r2SCAN meta-GGA run on Ni3AuCu2Sn2 (#38), +3% uniaxial strain along [001], other dimensions held finished: density of states within about 0.2 eV of the Fermi level = 0.547 states/eV per atom, energy relative to the unstrained cell = 6.615 meV/atom, uniaxial stress, positive in tension = 5.051 GPa
r2SCAN meta-GGA run on Eu2CuAu3Pb4 (#21) finished: density of states within about 0.2 eV of the Fermi level = 0.652 states/eV per atom, spin polarisation near the Fermi level = 51.79 %, largest spin moment on one atom = 6.554 μB
HISS run on La2FeGaC (P4/mmm) finished: density of states within about 0.2 eV of the Fermi level = 0.469 states/eV per atom, spin polarisation near the Fermi level = 7.85 %, largest spin moment on one atom = 2.947 μB
WC run on YTiF6 (#225) finished: density of states within about 0.2 eV of the Fermi level = 0.897 states/eV per atom, spin polarisation near the Fermi level = 100 %, largest spin moment on one atom = 0.799 μB
DFT (PBEsol) run on YAgGa (C2/m) finished: density of states within about 0.2 eV of the Fermi level = 0.500 states/eV per atom
HSEsol run on Rh5NiCu4 (#156) finished: density of states within about 0.2 eV of the Fermi level = 0.766 states/eV per atom
r2SCAN+rVV10 run on LiY2Cu2 (#127), at 8 GPa (remark: doubtful) finished: density of states within about 0.2 eV of the Fermi level = 0.688 states/eV per atom
WC run on MnNi7 (#65) finished: density of states within about 0.2 eV of the Fermi level = 1.434 states/eV per atom, spin polarisation near the Fermi level = -36.82 %, largest spin moment on one atom = 2.908 μB
HISS run on Cu3CS4 (#121), -1% uniaxial strain along [001] (remark: doubtful: the average over energy may be far from the value at the Fermi level itself, and can even change the other way) finished: density of states within about 0.2 eV of the Fermi level = 0.527 states/eV per atom
DFT (PBEsol) run on Ca3CuN2O (#123), +3% uniaxial strain along [001], other dimensions held finished: density of states within about 0.2 eV of the Fermi level = 0.540 states/eV per atom, energy relative to the unstrained cell = 8.963 meV/atom, uniaxial stress, positive in tension = 6.171 GPa
r2SCAN meta-GGA run on AuPd2CuSn2 (#156) finished: density of states within about 0.2 eV of the Fermi level = 0.299 states/eV per atom
DFT-LDA run on AgCuZnGeTe4 (I-4) finished: density of states within about 0.2 eV of the Fermi level = 0.120 states/eV per atom
r2SCAN+rVV10 run on YAuPb (#194) finished: density of states within about 0.2 eV of the Fermi level = 0.560 states/eV per atom
OFR2 run on Co2Ni2In2BiSb (#6) finished: density of states within about 0.2 eV of the Fermi level = 0.625 states/eV per atom
DFT (PBEsol) run on Mn4NiAl5 (#123) finished: density of states within about 0.2 eV of the Fermi level = 0.505 states/eV per atom, spin polarisation near the Fermi level = -32.52 %, largest spin moment on one atom = 2.222 μB, magnetocrystalline anisotropy (positive for an easy axis) = 0.123 meV/atom, magnetocrystalline anisotropy per volume (positive for an easy axis) = 1.580 MJ/m³, orbital moment of the most magnetic element = 0.030 μB
DFT (PBEsol) run on MnCo5Ga2 (I4/mmm) finished: density of states within about 0.2 eV of the Fermi level = 0.827 states/eV per atom, spin polarisation near the Fermi level = -39.26 %, largest spin moment on one atom = 2.827 μB, magnetocrystalline anisotropy (positive for an easy axis) = -0.027 meV/atom, magnetocrystalline anisotropy per volume (positive for an easy axis) = -0.384 MJ/m³, orbital moment of the most magnetic element = 0.013 μB
rVV10 run on Zn2Pd6B (#225) finished: density of states within about 0.2 eV of the Fermi level = 0.503 states/eV per atom
HSE06 hybrid DFT run on UNiGa5 (P4/mmm) (remark: not the ground state; doubtful: the cells may be in different spin or electronic states, so their differences needn't come from the stated change) finished: density of states within about 0.2 eV of the Fermi level = 0.279 states/eV per atom
DFT (PBEsol) run on AgGaSe2 (#156) finished: density of states within about 0.2 eV of the Fermi level = 0.116 states/eV per atom
HSE06 hybrid DFT run on CuSiP2 (#122) finished: density of states within about 0.2 eV of the Fermi level = 0.462 states/eV per atom
LAK run on NiSi (Pmmn), +3.6% shear strain between [100] and [001] finished: density of states within about 0.2 eV of the Fermi level = 0.257 states/eV per atom, mean Fermi velocity = 6.076 10⁵ m/s
DFT-LDA run on BiAlH6 (#225) finished: density of states within about 0.2 eV of the Fermi level = 0.111 states/eV per atom
DFT (PBEsol) run on W2Ru5 (#166) finished: density of states within about 0.2 eV of the Fermi level = 1.106 states/eV per atom, shear modulus (Hill average) = 157.2 GPa, Young's modulus (Hill average) = 406.4 GPa, elastic constant C11 = 555.8 GPa, elastic constant C12 = 224.9 GPa, elastic constant C13 = 189.6 GPa
r2SCAN meta-GGA run on Ba2WTiO6 (#225), on the lattice of Sr2WTiO6 finished: density of states within about 0.2 eV of the Fermi level = 0.273 states/eV per atom